Simulation summary

Calculations on a Ga atom (bonded to 5 O; 3.73 Å from the defect) at interstitial H (charge -1; as a hydroxyl; nearest metals Ga at 2.3 Å, In at 2.5 Å, In at 2.5 Å, In at 2.8 Å and Ga at 3.1 Å) in amorphous In-Ga oxide (In:Ga = 1:2) with r²SCAN (remark: such values missed their lab check; a learned potential made the glass; metals trap two of the electrons, and in HSE06 such forms are almost never as stable as charge +1; includes a lasting rearrangement of the glass) yield a ⁷¹Ga QCC (C_Q) of -20.7 MHz and a ηQ of 0.63.
With rev-vdW-DF2//r²SCAN+rVV10, we obtain for the etch step (*N)2(*NH)SiF + HF(g) + H2O(g) → (*N)2SiF2···*NH2 + H2O(g) (HF adding across the Si-N back bond (to *NH), with H2O as the proton's relay) on Si3N4 (amorphous, surface F: 4.3 nm⁻², surface NH: 4.3 nm⁻²) (reacting Si (pre-reaction bonds Si–F 1.59, Si–N 1.69/1.80/1.84 Å), 1.16 nm² slab cell) (remark: not checked against measurements; its edge-sharing tetrahedra may be unusually reactive; one patch of a glass that a learned potential made; one site of one small amorphous model; other bonds change too; the surface is metastable, as it has a lower form) a reaction energy from separated reactants to separated products of -2.67 eV.
Calculations on a normal Hf–O bond near the HfO2/GaAs interface on the (110) face (1.8 Å into the amorphous HfO2 from interface 1, the upper (110) face of GaAs against HfO2, total charge 0, reaction: Hf-O + H2 → Hf-H + H-O) with HISS (remark: one path at one site in one model; the products have a lower arrangement; not checked against measurements) yield a reverse barrier of 0.41 eV.
Calculations on Cr migration by the interstitial mechanism in IrSi (Pnma) (axes b < a < c) with r²SCAN yield a QTAIM charge of Cr in the ground-state configuration of 0.73 e, a m_Cr, lowest-energy state of 1.83 μB, a relaxation volume Ω_rel of the lowest-energy state of 15.8 Å³, a minimum Cr-Si distance in the ground state of 2.28 Å and a minimum Cr-Ir distance in the ground state of 2.50 Å.